Calculated properties

barium strontium sulfide (Ba3SrS4) in Pm-3m by rSCAN (remark: doubtful: it includes the strain energy of another functional's geometry) → alloy formation enthalpy from the Fm-3m parent compounds SrS and BaS 25.18 meV atom⁻¹
BaSr3S4 in Pm-3m by HSE06 hybrid DFT (remark: doubtful: it includes the strain energy of another functional's geometry) → alloy formation enthalpy from the Fm-3m parent compounds SrS and BaS 28.98 meV atom⁻¹